Computed values

r²SCAN predicts that Mg diffusion along the coincidence interface of Cu(111) with bcc Ta(110) (14:10 coincidence cell, rotation angle 10.2°, Ta strained by 3.1% and -2.7%) (remark: this method missed its lab check; an idealized interface) has a segregation energy, E_seg, with respect to the most stable bulk site in Cu (negative for attraction) of -0.16 eV.
RPBE ΔSCF on r2SCAN+rVV10 geometries predicts that a Zn atom (in C2H5Zn; bonded to C, and to 3 Ta of the surface) of reacted ZnEt2 (split into C2H5Zn (on Ta) and C2H5 (on Ta)) on bare Ta(110) surface (at a coverage of 0.81/nm²) (remark: its lab check passed, but had no case like this; its calibration, in a metal, may not carry over; other products may be lower) has a Zn 2p3/2 BE (vs. EF, one-point calibration to experiment) of 1021.14 eV.
RPBE//r2SCAN+rVV10 predicts that the etch step (*Ge)(*GeH)GeF2 + HF(g) → (*GeH)GeF3 + *GeH (HF breaking the Ge-Ge back bond; once the site has reacted with 1 HF) on Ge(110), with one H on each top Ge atom (1.36 nm² cell) (remark: not checked against measurements) has a ΔE_ads prior to reaction (< 0 when bound) of -0.18 eV and a reaction energy from separated reactants to product of -0.59 eV.
r2SCAN molecular dynamics gives the recoil ejection of F from the surface of Si(111) with an on-top H monolayer (one per top Si) plus an additional 2.6 HF per nm² (single recoil event of 4.881 eV, outermost F knocked outward at 0° to the surface normal, 1 F-Si bond to the substrate, 1.15 nm² supercell at 0 K) an ejection angle from the surface normal as the F₃Si clears the surface of 44 deg, an in-plane COM kinetic energy of the outgoing F₃Si as it escapes the surface of 0.21 eV, a ro-vibrational KE of F₃Si upon detachment from the surface of 0.61 eV, a substrate kinetic energy as F₃Si escapes from the surface of 0.21 eV and a max. displacement in the slab as the F₃Si group gets clear of 2.30 Å.
RPBE//r2SCAN+rVV10 predicts that the reaction Al (adatom) + Si (top layer) → Al (top layer) + Si (adatom) (an adatom's exchange into the top layer) on adsorbate-free Si₀.₅Ge₀.₅(001)-(2×1) with its in-plane lattice constrained to that of Si (−2.0%) (2.36 nm² supercell) (remark: not checked against measurements; one random arrangement of the alloy) has a reverse activation barrier, largest minimum-to-saddle rise of 0.73 eV.
r2SCAN-D4/SMD//B3LYP-D4 gives Si-Si bond cleavage in SiF₃-SiH(SiH₃)₂ (a cluster model of silicon) by F⁻ in aqueous solution (3 additional explicit H₂O, etchant at 1 mol L⁻¹, alternative pathway (associative) rather than the lowest found) (remark: this method missed its lab check; rough, as a constrained structure stands in for a saddle) an activation free energy at 25 °C (largest rise from the reactants or any earlier minimum) of 50.2 kJ mol⁻¹.
RPBE gives Nb_5 cluster on the clean ZrN(100) surface (minimum-energy configuration found, non-reacted with the surface) (remark: the same calculation in r2SCAN+rVV10 missed its lab check) an energy gain per atom on clustering of isolated adatoms (positive if clustering is favourable) of 1.51 eV, an energy per atom relative to the bulk metal of 1.46 eV, an Eb = (E_slab + n E_atom − E_cluster/slab)/n of 4.93 eV and a fragmentation energy into adsorbed clusters of 3 and 2 atoms of 2.16 eV.
RPBE on r2SCAN geometries gives Ptᵢ in hexagonal niobium disilicide [P6₂22, #180] (remark: not checked against measurements) a dissolution energy of Pt, referenced to bulk Pt of 2.19 eV.
rev-vdW-DF2 predicts that the reaction Ru(hfac)2(CO)2* → Ru(hfac)(CO)2* + hfac* on Ru(0001) precovered with 3.8 NH per nm² (1.59 nm² cell, hfac: hexafluoroacetylacetonate) (remark: this method missed its lab check on clean surfaces' barriers; DFT didn't follow the whole path) has an intrinsic activation energy of the surface step, from the adsorbed reactant of 0.67 eV.
LAK predicts that tetragonal Cu₄La₅As₄O₄Cl₂ [I4/mmm, #139] (crystal structure from r2SCAN) has a G/A (ballistic) across (001) of 0.00035 ×10¹⁵ S/m², a G/A (ballistic) across (100) of 0.170 ×10¹⁵ S/m², a G/A (ballistic) across (110) of 0.149 ×10¹⁵ S/m², a G/A (ballistic) across (101) of 0.169 ×10¹⁵ S/m² and a G/A (ballistic) across (111) of 0.148 ×10¹⁵ S/m².
r2SCAN on HSE06 geometries predicts that C_O in monoclinic gallia (charge -1, spin 1/2, on the O site with 3 Ga at a mean 1.87 Å, about Cs symmetry, nucleus: Ga with 1 C at 1.90 Å and 5 O at 1.97 to 2.24 Å, 1.9 Å from the atom with the most spin) (remark: the isotropic part lacks core polarization; in a test radical the isotropic part was over 25% off the all-electron value) has a Fermi contact term for ⁶⁹Ga of -233 MHz and a Ga-69 dipolar hyperfine constant A_dip (A∥ = A_iso + 2A_dip) of 6.68 MHz.
r2SCAN+rVV10 gives (101̄0)-oriented wurtzite ZnO with H adsorbed on its bare surface to an areal density of 11.9 nm⁻² (1.34 nm² supercell) (remark: a rebuilt layer, which a real surface needn't reach; from a provisional projection) an avg. ICOHP(Zn–O) before modification (intact back bonds, lifted surface Zn bound to 2 added H) of -2.42 eV and an ICOHP_avg of retained Zn–O back bonds following the modification step (lifted surface Zn coordinated by 2 introduced H) of -2.08 eV.
RPBE//r2SCAN+rVV10 gives the ligand transfer O* + COCl2 → O-COCl* + Cl*, which hands Cl to a top Ti atom (originally bonded to 5 O) on bare rutile TiO2(110) (1.15 nm² cell) (remark: not checked against measurements; sensitive to the slab's thickness) a ΔE_ads before reaction (negative if bound) of 0.14 eV and a reaction energy from the separated reactants to the product of -0.89 eV.
DD-r2SCAN predicts that the Ba_Hf–Ta_Hf complex in monoclinic hafnium dioxide [P2₁/c, #14] (N↑ − N↓ equivalent to 1 μB at q = 0 and 0 μB at q = -1, higher-lying local minimum at q = -1) (remark: one charge is never the lowest (negative U)) has an acceptor level (0/1-) above Ev of 1.88 eV and an acceptor level (0/1-) below Ec of 4.70 eV.
r2SCAN+rVV10 predicts that tetragonal P42/nmc ZrO₂ co-doped with Y on 6.25% of cation sites and H on 3.12% of anion sites (stress-free, Zr₃₀Y₂O₆₂H₂ SQS supercell, one configuration) (remark: not checked against measurements) has a mean electronic dielectric constant of 5.07.
HSE06 predicts that the Mg_Si–O_C complex in 4H-silicon carbide (4H polytype, charge +1, spin 1/2, on the hexagonal site of C and the quasi-cubic site of Si, about C1 symmetry, nucleus: C with 4 Si at 1.88 to 1.90 Å, 2.89 Å from the atom with the most spin, the higher in isotropic coupling's size of 2 such) has a principal ¹³C hyperfine coupling constant of smallest magnitude of 7.23 MHz, an A(¹³C) principal value (second largest in magnitude) of 7.36 MHz, a largest-magnitude principal component of the carbon-13 HFC tensor of 27.0 MHz and a core-polarization contribution to the ¹³C isotropic hyperfine coupling constant of -7.11 MHz.
r²SCAN predicts that N at a vacancy of Au near Au on Al's site in AuAl [P21/m] (replacing one 2e Al atom whose nearest neighbor is Au at 2.59 Å, cell with β = 92°) (remark: not checked against measurements; may depend on the cell's size; probably only metastable against splitting into two defects) has a formation energy relative to that of interstitial N next to a vacancy of Al, vacancy on the 2e Al site whose nearest neighbor is Au at 2.59 Å, in a hole beside the vacant site of -0.30 eV.
PBEsol predicts that the band of the Ga-H stretch of GaH bonded to three N (2 modes per cell) at the reacting site before the step H* + H* → H2(g) (at two neighbouring top atoms (Ga-H and Ga-H); with H on three top atoms in four) on H-covered Al0.25Ga0.75N(0001) (1.0 nm² surface cell) has an intensity-weighted ⟨ν̃_harm⟩ of 1960 cm^-1.
RPBE ΔSCF on r2SCAN+rVV10 geometries gives a C atom (in C6H14NSi; bonded to H, N and 2 C; one of 2 alike) of reacted SiH3(NiPr2) (split into C6H14NSi (on Ir) and 3 × H (on Ir)) on bare Ir(111) surface (at a coverage of 0.98/nm²) (remark: not checked against measurements; other products may be lower; the hole is probably overscreened in this small cell; a charge-transfer final state, so the main line may lie higher) a core-level C 1s binding-energy shift (relative to C bonded to H, N and 2 C in gaseous SiH3(NiPr2), after adding the adsorbate-free surface's work function) of -0.04 eV.
HSE06 gives interstitial hydrogen close to the interface between pseudomorphic Al₀.₂₅Ga₀.₇₅As and GaAs(001) (5.6 Å into the Al0.25Ga0.75As from interface 1, bonded to 1 As + 1 Ga at charge +1, bonded to 1 Al at charge -1) (remark: one site in one model; a metastable level; its depth differs with its charge; this method missed its lab check) a Fermi level position above the GaAs VBM where the stable charge state changes between 0 and -1 of 0.12 eV, a (0/-1) charge transition level below the CBM of GaAs of 1.12 eV, a Fermi level position above the Al₀.₂₅Ga₀.₇₅As VBM where the stable charge state changes between 0 and -1 of 0.26 eV and a (0/-1) charge transition level below the CBM of Al₀.₂₅Ga₀.₇₅As of 1.31 eV.
LAK on r2SCAN geometries predicts that an O atom (bonded to 2 Ga and 1 Zn; to 1 In, 2 Ga and 1 Zn without the defect; 3.20 Å from the defect) at interstitial H (charge +1; as a hydroxyl; nearest metals Ga at 2.6 Å, In at 2.7 Å, In at 2.7 Å, Ga at 3.0 Å and Zn at 3.4 Å) in amorphous InGaZnO₄ (remark: such values missed their lab check; a learned potential made the glass; includes a lasting rearrangement of the glass) has a NQCC C_Q for ¹⁷O of 3.28 MHz.
r2SCAN on r2SCAN+rVV10 geometries predicts that the reaction Zn-O + H2 → Zn-H + H-O of one molecule with one Zn-O bond in amorphous ZnSnO3 (at one 1.99 Å bond picked as typical, with the attacked Zn bonded to 4 O, and the leaving O to 4 Zn at angles of 90°, 109° and 113° to the bond) (remark: not checked against measurements; a learned potential made the glass; the search is unsure in glasses with a metal) has a pre-reaction complex (PRC) formation energy from the free gas molecule and the empty glass host of 1.27 eV.
r²SCAN gives wurtzite Al₀.₆₇Sc₀.₃₃N doped with 16.7% Y on the cation sites (uniform switching path through layered-hexagonal, (0001) film, ε_biax = +3%, one quasirandom Al₂₄Sc₁₆Y₈N₄₈ cell) (remark: not checked against measurements) an energy barrier for polarization reversal of 75.2 meV per formula unit and an energy of the polarization-reversed state with respect to the starting state, for a fixed dopant arrangement of 0.8 meV per formula unit.
HSE06 gives a Hf atom (bonded to 5 O at 1.99 to 2.16 Å; 2.4 Å from the defect's centre; 0.4 Å into the amorphous HfO2 from the interface) at an O vacancy (charge +2; 0.6 Å into the amorphous InGaZn4O7 from the interface) in a stack of amorphous HfO2 on amorphous InGaZn4O7 (remark: one small model of the interface; includes a wider rearrangement of the stack) a ground-state intrinsic atomic orbital (IAO) charge on the hafnium atom of 1.51 e.